compound, space group, case, theory, remark, result
initially pristine α-quartz SiO2(0001) siloxane surface in which 1.4 oxygen atoms per nm² have each been exchanged for 2 F, -, "reaction O(surface) + F2(g) → 2 F(surface) + 1/2 O2(g), 1.44 nm² cell", HSE06//r2SCAN+rVV10, not checked against measurements, "coverage-averaged reaction energy, 0 → this coverage -4.86 eV"
isolated system of one neutral iridium atom and one neutral mercury atom, -, "lowest electronic state found, head-on collision, by centre-of-mass energy", scalar-relativistic MP2, not checked against measurements, distance of closest approach r_0 at E = 300 eV 1.035 angstrom
rutile O2Sn, P4_2/mnm, "pair made of gallium substituting for tin and a hydrogen interstitial defect (Ga_{Sn}–H_{i}), in its lowest form at each charge", HSEsol, not checked against measurements, "relaxation volume in charge state 0 -2.5 Å^3; biaxial strain coefficient of the formation energy, (001) plane, tensile strain positive, charge state q = 0 4 meV/%; lowest slope of formation energy vs. tensile strain among defect orientations, uniaxial stress along [100], charge 0 -24 meV/%; strain derivative of the defect formation energy for uniaxial stress along [100] (tensile strain positive), charge state 0, maximum over defect orientations 26 meV/%"
amorphous In-Ga-O with In:Ga = 2:1, -, "O atom (bonded to 4 In; 3.52 Å from the defect) at interstitial H (charge -1; as a hydroxyl; nearest metals In at 2.5 Å, Ga at 2.5 Å, In at 2.6 Å, In at 2.6 Å and In at 2.9 Å)", LAK on r2SCAN geometries, "such values missed their lab check; a learned potential made the glass; it may ionize in a larger cell; metals trap two of the electrons, and in HSE06 such forms are almost never as stable as charge +1; includes a lasting rearrangement of the glass", ¹⁷O C_Q 2.91 MHz
first transition state in the aqueous cleavage of the Si-C bond of Si(OH)3-CH(SiH3)2 (a cluster model of SiC or SiCO) by F⁻, -, "3 further explicit waters, etchant at 1 mol/L, associative path; at this point: Si-F forms", ωB97M-V/SMD//B3LYP-D4, -, Wiberg bond index of the Si–C bond to the leaving group 0.73; partial charge on the central Si from IAO population analysis 1.80 e; intrinsic atomic orbital (IAO) charge of the departing carbon -1.29 e; Si-F Wiberg bond order (forming bond) 0.23
"4H-SiC(0001), with one H on each top Si atom, after adsorbing 6.1 O per nm²", -, "reaction H2O(g) → O(surface) + H2(g), 0.98 nm² cell", HSE06//r2SCAN+rVV10, "r2SCAN+rVV10 missed its lab check on metals; a rebuilt layer, which a real surface needn't reach; on the hexagonally stacked one of this polytype's two terraces; this coverage is unstable against its neighbours, or a lower structure was missed", "coverage-averaged reaction energy, 0 → this coverage -1.06 eV"
amorphous InGaZnO4, -, "O atom (bonded to 2 In and 1 Ga; 3.30 Å from the defect) at an O vacancy holding one H (charge -1; as H on metal; the missing O was bonded to 2 Ga and 1 Zn; nearest metals In at 2.0 Å, In at 2.1 Å, In at 2.4 Å, Ga at 2.8 Å and Ga at 3.5 Å)", LAK on r2SCAN geometries, "such values missed their lab check; a learned potential made the glass; it may ionize in a larger cell; metals trap two of the electrons, and in HSE06 such forms are almost never as stable as charge +1", ¹⁷O C_Q 4.87 MHz
NbRh, P2/m, -, r2SCAN with spin–orbit coupling, not checked against measurements; the lattice has imaginary phonons at 295 K in one or more functionals, "ballistic-limit conductance per cross-sectional area, current crossing the (111) plane 1.02 ×10¹⁵ S/m²; ⟨G/A⟩ in the ballistic limit, averaged over all plane normals 0.951 ×10¹⁵ S/m²"
a free-standing (001) film of 6 cation layers cut from polar orthorhombic (Pca21) Hf0.5Zr0.5O2, -, "polar axis c, Hf and Zr in alternate planes, 1×2 cell, with 1 × (O²⁻ added on the positive face and O²⁻ taken off on the negative face) per 53 Å² cell", one-shot HSE06 on r2SCAN+rVV10 orbitals and geometries, not checked against measurements; it may have no barrier to the lower form; only metastable; the k-mesh can miss a band edge, "bulk-referenced electron affinity (positive polarization face) 2.44 eV; EA (bulk band edge, negative polar face) 3.07 eV"
bare (100)-oriented silicon surface with asymmetric dimers in a primitive (2×2) pattern, -, "C atom (bonded to 2 C and O) of intact adsorbed acetylacetone (enol), coverage 0.85 per nm²", r2SCAN ΔSCF on r2SCAN+rVV10 geometries, "not checked against measurements; at best metastable, as a reacted form is lower; less sure, as electrons probably drifted into a level that the hole pulls down", "C 1s core-level shift relative to C bonded to O and 2 C in gas-phase Hacac (heavy-atom neighbors at 1.25, 1.43 and 1.50 Å) -1.84 eV; final-state (screening) part of the C 1s shift (relative to C bonded to O and 2 C in gaseous Hacac, 1.25, 1.43 and 1.50 Å from its heavy neighbours) -2.05 eV"
gas-phase dissociation SiHMe2Cl → SiHMe2 + Cl, -, -, r2SCAN-D4//ωB97X-D3(BJ), not checked against measurements, BDE at 0 K 4.83 eV
the reaction CH3CHCH2* → CH3CHCH* + H* on Al-terminated RuAl(100), -, -, rev-vdW-DF2, -, "length of the breaking C-H bond in the transition state 1.47 angstrom; magnitude of the imaginary frequency at the transition state in the rigid-slab approximation 715 cm-1; net atomic Bader charges summed over the adsorbate in the transition state -1.44 e; ZPE correction to E_a,fwd -0.15 eV"
Al3Os2, I4/mmm, 0.2 at.% excess Al, PBEsol + transition-state theory with r2SCAN vibrations, the same calculation in r2SCAN missed its lab check on diffusion in compounds; uses lower magnetic states in which it wasn't relaxed; a lower path may exist, "E_a(Os, ⊥ c, 300 °C) for net transport, non-tracer 2.90 eV; log10 D of Os (D in cm²/s, net transport, not tracer) at 100 °C, perpendicular to the c axis -45.0; log10 D of Os (D in cm²/s, net transport, not tracer) at 300 °C, perpendicular to the c axis -31.3; log10 D of Os (D in cm²/s, net transport, not tracer) at 400 °C, perpendicular to the c axis -27.6"
gas-phase ion-pair formation e⁻ + MnMe(CO)2 → MnMe(CO)⁻ + CO⁺ + e⁻, -, -, PBE0-D3(BJ)//ωB97X-D3(BJ), not checked against measurements, 0 K thermochemical threshold energy 14.06 eV
AlAs, -, "oxygen substituting for arsenic (O_{As}), charge +1, O relaxed off the site, no free-carrier scattering, 1e20 defects/cm³", HSE06 (partly with r2SCAN force constants) + T-matrix and Boltzmann transport, the same calculation in r2SCAN missed its lab check on dopants that give free carriers; the defect's scattering is probably a little low, defect contribution to the mean phonon scattering rate at 0.5 THz 0.039 ns⁻¹; defect contribution to the mean phonon scattering rate at 1 THz 0.74 ns⁻¹; defect contribution to the mean phonon scattering rate at 1.5 THz 5.1 ns⁻¹; defect contribution to the mean phonon scattering rate at 2 THz 29 ns⁻¹; defect contribution to the mean phonon scattering rate at 3 THz 78 ns⁻¹; defect contribution to the mean phonon scattering rate at 4 THz 110 ns⁻¹
La on Hf's site in a stack of amorphous HfO2 between Ru(0001) electrodes, -, "9.4 Å from the electrode's outer plane at interface 2, in the amorphous HfO2, at a site bonded to 7 O, 10.5×10¹³ per cm²", LAK, one site in one model; includes a wider rearrangement of the stack; far spins add noise; not checked against measurements, "formation energy at the electrode Fermi level, referenced to dhcp La and hcp Hf -0.50 eV"
Pbca ZrO2 with 3.12% Si cation-site substitution and 1.56% uncompensated O-site vacancies, -, "stress-free, one quasi-random Zr31SiO63 cell", HSE06 on r2SCAN+rVV10 geometries, not checked against measurements, energy above the polar orthorhombic phase (Pca2_1) 0.5 meV per formula unit
the reaction Ti(N(CH3)2)* → Ti(CH3NCH2)* + H* on Si-terminated C49-TiSi2(021) (axes a < c < b), -, -, rev-vdW-DF2, "this method missed its lab check; the barrier may be too low, as DFT didn't follow the whole path", "intrinsic activation energy of the surface step, from the adsorbed reactant 0.99 eV"
gas-phase reaction e + Si2H3 → SiH2Si + H⁺ + 2e, -, parent molecule: disilenyl radical, r2SCAN-D4//ωB97X-D3(BJ), not checked against measurements, 0 K thermochemical threshold energy 16.53 eV
3C polytype of SiC (F-43m) in which germanium substitutes for 0.926% of the silicon atoms (4.5×10²⁰ dopants per cm³), -, "periodic array of neutral dopants, at the undoped r2SCAN lattice, no spin-orbit coupling", DFT-r2SCAN, not checked against measurements, "host-core-aligned shift of the valence band maximum (VBM) with doping 0.003 eV; unfolded spectral weight of the valence band maximum 100 %; Ge-projected weight of the valence-band edge 0.4 %; shift of the conduction band minimum on doping, referenced to the host atomic cores 0.006 eV; band-unfolding weight of the CBM state 100 %; fraction of the conduction band edge state on germanium 0.7 %"
amorphous In2O3, -, "O atom (neighbours In at 2.01 Å (which has 5 O), In at 2.06 Å (5 O), In at 2.12 Å (6 O); 2.94 Å from the defect) at an O vacancy (charge +2; the missing O was bonded to 4 In; nearest metals In at 2.5 Å, In at 2.6 Å, In at 2.6 Å, In at 2.8 Å and In at 3.3 Å)", HSE06 on r2SCAN geometries, "such values missed their lab check; a learned potential made the glass; the sign means little, as η is near 1", ¹⁷O C_Q 4.98 MHz; η (EFG) 1
Y-doped wurtzite AlN with Y on 25% of cation sites, -, "stress-free, one quasi-random Al36Y12N48 cell, single domain", DFT-HSE06, the same calculation in r2SCAN+rVV10 missed its lab check, "piezoelectric strain coefficient d33 12.4 pm/V; piezoelectric strain coefficient d31 -5.3 pm/V; piezoelectric strain coefficient d15 -4.5 pm/V; effective piezoelectric coefficient d33,f of a clamped film along c 7.49 pm/V"
bare W(110), -, "reaction C2H5S* → C2H5* + S* at a full inhibitor layer of diethyl sulfide (bound by Et2S → C2H5S* + C2H5*; 2.7 per nm²), 1.48 nm² cell", transition-state theory on r2SCAN+rVV10, this method missed its lab check on layers' densities and losses, "Arrhenius parameter E_a for the forward rate constant at 250 °C 0.20 eV; base-10 logarithm of the forward frequency factor in s⁻¹ at 250 °C 13.2; log10 of the forward reaction rate constant in s⁻¹, T = 250 °C 11.3; base-10 logarithm of the per-site forward rate in s⁻¹ at 250 °C, assuming no reverse reaction 11.3"
one Ag atom on free-standing monolayer 1H-MoS2 with two neighbouring S vacancies in the upper face, -, -, rev-vdW-DF2 on r2SCAN+rVV10 geometries, not checked against measurements, "permeation barrier through the sheet from the upper side, relative to the adsorption site where the atom lands 5.19 eV; penetration barrier from below, relative to the landing site 3.90 eV"
wurtzite CdS, -, chromium interstitial defect (Cr_{i}), DFT-HSE06, a lower state may be missing; less sure for a partly filled d or f shell; this method missed its lab check, charge-state transition level (2+/1+) referenced to the VBM 1.23 eV; charge-state transition level (2+/1+) under the CBM 1.00 eV
C2H6 on an a-Al2O3 surface with an OH density of 7.2 nm⁻², -, "coverage 0.90 per nm², intact", RPBE-D3//r2SCAN+rVV10, "not checked against measurements; one small patch, and a learned potential made the glass; the surface is metastable, as it has a lower form", adsorbate binding energy E_b (more negative = stronger binding) -0.34 eV
SiClI3(a) → SiClI2(a) + I(a) on the Si-terminated (111) face of CoSi2, -, -, rev-vdW-DF2, -, "length of the breaking Si-I bond in the transition state 2.84 angstrom; magnitude of the imaginary frequency at the transition state in the rigid-slab approximation 47 cm-1; net atomic Bader charges summed over the adsorbate in the transition state -0.25 e; ZPE correction to E_a,fwd -0.03 eV"
"(Sc, W) co-doped monoclinic Hf0.5Zr0.5O2 (P21/c) with 6.25% Sc and 3.12% W on the cation sites", -, "stress-free, one quasi-random Zr15Hf14Sc2WO64 cell", r2SCAN+rVV10, -, "average low-frequency dielectric constant at constant strain 19.0; lowest principal static κ at fixed strain 15.4; intermediate principal low-frequency dielectric constant at constant strain, ionic plus electronic 19.9; maximum principal static dielectric constant, strain-clamped 21.8"
CoAl, Pm-3m, "interstitial Cl, most stable site, Cl next to 4 Co and 2 Al, Cl taken from Cl2 gas", PBEsol on rescaled r2SCAN geometries, "not checked against measurements; run without spin, though r2SCAN would give the crystal moments; the small cell strains the interstitial, raising its energy", heat of solution without zero-point correction 6.71 eV; ΔE_sol (with r2SCAN ZPE correction) 6.77 eV
bare Mo(110), -, "reaction [C6H5O]* + MoO2Cl2 → Cl* + [C6H5O]MoO2Cl* at a full inhibitor layer of phenol (bound by phenol → C6H5O* + ½ H2; 2.6 per nm²), 1.54 nm² cell, gas at 10 Pa", transition-state theory on rev-vdW-DF2//r2SCAN+rVV10, "not checked against measurements; from a constrained structure, not a true saddle; the product can fall back, so it assumes a further step that takes 1 s; the top may be a constrained point on the way into the layer; with estimated vibrations", "log10 of the site-normalised net rate (s⁻¹) at 250 °C, parallel reactions not considered -15.9; log10 of the site-normalised net rate (s⁻¹) at 400 °C, parallel reactions not considered -15.5; log10 of the site-normalised net rate (s⁻¹) at 550 °C, parallel reactions not considered -15.3"
an extra In atom in amorphous Ta4N5, -, "relaxed from the largest voids, mean over sites", DFT-r2SCAN, a learned potential made the glass, "Q_B(In) at the TS of the lowest-E_a hop 0.53 e; atomic volume of In from Bader analysis, saddle point of the easiest hop 17.8 Å^3; In magnetic moment at the saddle point of the easiest hop 0.0 μB; nearest-neighbour distance of In at the saddle point of the lowest-barrier hop 2.21 angstrom"
rutile-phase TiO2 containing 2 Pb in place of Ti and 2 vacant O sites per 8 formula units, -, "lowest arrangement found, stress-free, space group Cm, the ideal rutile cell's axes a ≤ b", DFT (LDA), "not checked against measurements; the rutile cell is probably only metastable; the rutile cell is partly reconstructed; the cell is polar, so this may be a frozen ferroelectric's response; undoped rutile TiO2 comes out much too soft; includes local shifts around the defects", polarization estimated from nominal ionic charges 39.3 μC cm⁻²